the gas-phase dissociative ionization e⁻ + TaCl5(OH2) → TaCl5 + H2O⁺ + 2 e⁻ was studied in r2SCAN-D4//ωB97X-D3(BJ) (remark: not checked against measurements), where its thermochemical threshold at 0 K equals 13.07 eV.

the electron-induced heterolytic cleavage CHI₂ → CHI⁺ + I⁻ in the gas phase was studied in B2GP-PLYP-D3(BJ)//ωB97X-D3(BJ) (remark: not checked against measurements), where its thermochemical threshold at 0 K equals 8.10 eV.

the electron-induced heterolytic cleavage WCl(OH) → W(OH)⁺ + Cl⁻ in the gas phase was studied in CCSD(T)//ωB97X-D3(BJ) (remark: not checked against measurements; a ground state's spin is unsure), where its thermochemical threshold at 0 K equals 8.67 eV.

the gas-phase electron-impact dissociative ionization e + Mo(CO)(PH₃) → Mo(PH₃)⁺ + CO + 2e was studied in CCSD(T)//ωB97X-D3(BJ) (remark: not checked against measurements; a large triples correction; a ground state's spin is unsure; the neutral has a lower form), where its thermochemical threshold at 0 K equals 6.93 eV.